DFT results

Within RPBE, an adsorbed Mo monomer on C-modified Rh(111) (¼ ML C) (remark: not checked against measurements; the added element's arrangement is assumed) is found to have a lowest hopping diffusion barrier of 1.506 eV.
Within optB88-vdW//rev-vdW-DF2, the elementary step Al(CH₃)₂BrCl* + * → Al(CH₃)₂Br* + Cl* on Al₃Ti(110) with Al termination (remark: this method puts whole depositions too far uphill; an adsorbate has partly split) is found to have a reaction energy for separately adsorbed reactants and products of 0.18 eV.
Within dielectric-dependent range-separated hybrid r²SCAN, platinum ad-atom on a single freestanding sheet of 2H-phase MoSe₂ (remark: such values missed their lab check) is found to have a (+/0) donor level above the valence band of 0.11 eV, a donor ionization energy (+/0) of 2.32 eV, an ε(+1/0) − E_vac of -5.87 eV, an acceptor ionization energy (0/-) of 2.29 eV, a (0/-) acceptor level below the conduction band of 0.15 eV and an ε(0/-1) − E_vac of -3.70 eV.
perovskite-phase SrTiO₃ with 1 aluminum substituted for titanium and 1 hydrogen interstitial for every 8 formula units (minimum-energy configuration among those sampled, fully optimized, P1 symmetry, a ≤ b ≤ c in pseudocubic notation, monodomain, clamped-cell response at 0 K) was studied in DFT-LDA (remark: the same calculation in r2SCAN+rVV10 missed its lab check; functionals disagree over twofold along one direction; the cell is polar, so this may be a frozen ferroelectric's response; omits the quantum motion that keeps real SrTiO3 non-polar), where its minimum principal static relative permittivity equals 96.6, its middle principal value of the diagonalised static permittivity tensor equals 143 and its static dielectric constant κ along the highest-permittivity principal axis equals 211.
orthorhombic Pca2₁ HfO₂ (film constrained in plane to the (001) net of the polar phase, biaxially strained by 0%, in its own energetically favored orientation) was studied in DFT (PBEsol) (remark: not checked against measurements), where its minimum pseudocubic lattice parameter equals 5.018 Å, its intermediate edge length of the pseudocubic cell equals 5.041 Å and its largest pseudocubic lattice parameter equals 5.228 Å.
gaseous InCp (name: (cyclopentadienyl)indium) was studied in r²SCAN-D4//ωB97X-D3(BJ) (remark: not checked against measurements), where its vertical IP equals 8.40 eV and its AIE equals 7.81 eV.
Within ωB97M-V/SMD//B3LYP-D4 with no outer waters, the reaction [Mn(H₂O)₆]²⁺ + H₃SiO₄⁻ ⇌ [Mn(H₃SiO₄)(H₂O)₅]⁺ + H₂O in aqueous solution (ligand, in any protonation state: silicate) (remark: this method missed its lab check; the method's mean absolute error on like measurements is 8.1 log units) is found to have a decadic logarithm of the complexation constant at 25 °C of 9.2 and a ΔrG⦵(25 °C) of -52.4 kJ mol⁻¹.
Within HISS + transition-state theory with a kT/h prefactor, a Si dangling bond (backed by two Si and one Ge, a centre of the Pb family) near the interface of SiO₂ on Si₀.₅Ge₀.₅(001) strained to the silicon lattice (0.9 Å into the Si0.5Ge0.5 from interface 1, total charge +1, reaction: Si-H + H on an anion → bare Si + H2) (remark: one path at one site in one model; the reactants have a lower arrangement; the same calculation in HSE06 missed its lab check) is found to have a log10(kf/s⁻¹) with zero-point energy correction at 125 °C of 5.2 and a log10(kf/s⁻¹) with zero-point energy correction at 400 °C of 8.6.